Computed values

| formula | case | functional | remark | result |
|---|---|---|---|---|
| tetragonal (P42/nmc) ZrO2 | clamped to the polar phase's (001) plane at -2% biaxial strain, in its own lowest orientation | r2SCAN+rVV10 | - | mean Born effective charge of Zr 5.48 e; mean Born effective charge of O -2.74 e |
| gas-phase reaction SiF3(OtBu) → SiF3 + OtBu | - | r2SCAN-D4//PBE0-D3(BJ) | not checked against measurements | bond dissociation enthalpy at 298 K 502.3 kJ/mol |
| the reaction SiF4* → SiF3* + F* on Co/Si-terminated CoSi(100) | - | optB88-vdW//rev-vdW-DF2 | the same calculation in rev-vdW-DF2 missed its lab check; DFT didn't follow the whole path | activation barrier from the adsorbed reactant 0.86 eV; energy of the transition state relative to the gas-phase reactant 0.56 eV |
| clean (110) facet of W | trimethylamine adsorbed, 1.13 nm² cell | optB88-vdW//r2SCAN+rVV10 | not checked against measurements | molecular adsorption energy (negative if bound) -1.27 eV |
| Ru(0001), with a quarter layer of O in hcp hollows (2×2) | N atom (bonded to 2 C and Si) of intact adsorbed trimethyl(pyrrolidino)silane, coverage 0.99 per nm² | RPBE ΔSCF on r2SCAN+rVV10 geometries | not checked against measurements | core-level N 1s binding-energy shift (relative to N bonded to 2 C and Si in gaseous SiMe3(NC4H8), after adding the adsorbate-free surface's work function) -0.19 eV |
| wurtzite ZnO with 66.7% Mg on the cation sublattice | (0001) film at +2% biaxial strain, one quasi-random Mg32Zn16O48 cell, single domain | r2SCAN+rVV10 | not checked against measurements | piezoelectric constant e33 2.35 C/m²; piezoelectric constant e31 -0.68 C/m²; piezoelectric constant e15 -0.33 C/m²; piezoelectric constant e31,f of a clamped film -3.35 C/m² |
| ZrO2, tetragonal, S.G. P42/nmc, cation sites 12.5% La and 12.5% Nb | stress-free, one quasi-random Zr24La4Nb4O64 cell | LDA | the same calculation in r2SCAN+rVV10 missed its lab check; the polar phase is strongly distorted | energy relative to the polar Pca21 phase -51.1 meV per formula unit |
| gas-phase DEA reaction PH3 + e⁻ → PH2 + H⁻ | - | ωB97M-V//ωB97X-D3(BJ) | not checked against measurements | thermochemical threshold energy at 0 K 2.74 eV |
| gas-phase dissociative electron attachment e⁻ + InHEt2 → InHEt + C2H5⁻ | - | B2GP-PLYP-D3(BJ)//ωB97X-D3(BJ) | not checked against measurements | thermochemical threshold energy at 0 K 2.75 eV |
| intermediate in the aqueous oxidation of the Si-H bond of Si(OSiH3)3-H (a cluster model of silicon's native oxide) by H2O2 with H3O⁺ | 3 further explicit waters, etchant at 1 mol/L, its parts already together, multistep oxidation; at this point: adduct | B3LYP-D4/C-PCM | - | Si-H distance (bond to the leaving group) 1.469 Å |
| *CH3CCH2 → *CH2CCH2 + *H on the Al/Ir-terminated IrAl(110) facet | - | harmonic transition-state theory on rev-vdW-DF2 | this method missed its lab check on barriers | log10 of the forward rate constant in s⁻¹ (200 °C) 6.2; log10 of the forward rate constant in s⁻¹ (300 °C) 7.3; log10 of the forward rate constant in s⁻¹ (400 °C) 8.1; log10 of the backward rate constant in s⁻¹ (300 °C, per site at unit coverages) 5.8 |
| gas-phase reaction SiCl3(CH2CH2CH3) + SiH(OSiH3)3 → Si(OSiH3)3(SiCl2(CH2CH2CH3)) + HCl | second reactant: a molecular model of a hydride; surface modeled: silica | ωB97X-D3(BJ) | - | Si-Cl distance (reacting bond in the first reactant) 2.04 Å; Si-Cl Mayer bond order (reacting bond in the first reactant) 1.20; Hirshfeld charge on the Si in the first reactant 0.36 e; H-Si distance (reacting bond in the second reactant) 1.47 Å; H-Si Mayer bond order (reacting bond in the second reactant) 0.97 |
| scission of surface-bound CHCCH into surface-bound CHC and CH on Mo(110) | - | optB88-vdW//rev-vdW-DF2 | not checked against measurements | reaction energy (each species adsorbed separately) -0.83 eV |
| amorphous Ga-Zn oxide (Ga:Zn = 1:2) | O atom (bonded to 3 Ga; to 3 Ga and 1 Zn without the defect; 2.54 Å from the defect) at an O vacancy holding one H (charge -1; as H on metal; the missing O was bonded to 2 Ga and 1 Zn; nearest metals Ga at 1.6 Å, Ga at 1.7 Å, Zn at 2.1 Å, Zn at 2.6 Å and Zn at 3.5 Å) | r²SCAN | not checked against measurements; a learned potential made the glass; metals trap two of the electrons, and in HSE06 such forms are almost never as stable as charge +1; without the cell's charged background, about 0.2 eV higher per unit of positive charge; with the core hole its sign may differ | initial-state O 1s binding-energy shift (relative to its element's mean in the defect-free film) 0.33 eV; initial-state O 1s binding-energy shift (relative to the same atom without the defect) -0.32 eV |
| surface decomposition of SiFI3* to SiI3* + F* on the Si termination of tetragonal-phase MoSi2(112) | - | optB88-vdW//rev-vdW-DF2 | the same calculation in rev-vdW-DF2 missed its lab check; an adsorbate has partly split; the path may rise further; a lower path, on which other bonds change too, may exist; the barrier may be far too high, as the path may not begin at the reactant's lowest pose; only an estimate, as no saddle converged | activation barrier from the adsorbed reactant 1.92 eV |
| amorphous WO3 with 4.1 OH per nm² (a model of tungsten's native oxide) | reaction Mo(NtBu)2(NMe2)2 → Mo(NtBu)2(NMe2)* + NMe2* (Mo(NtBu)2(NMe2)2 = bis(tert-butylimido)bis(dimethylamido)molybdenum), 1.46 nm² cell, gas at 10 Pa | transition-state theory on optB88-vdW//r2SCAN+rVV10 | r2SCAN+rVV10 missed its lab check on sticking probabilities; a lower path may exist; one patch of a glass that a learned potential made; the product can fall back, so it assumes a further step that takes 1 s; with estimated vibrations | log10 of the net rate per site in s⁻¹, ignoring competing reactions (150 °C) -0.7; log10 of the net rate per site in s⁻¹, ignoring competing reactions (250 °C) -3.3; log10 of the net rate per site in s⁻¹, ignoring competing reactions (350 °C) -5.6; log10 of the net rate per site in s⁻¹, ignoring competing reactions (450 °C) -7.3 |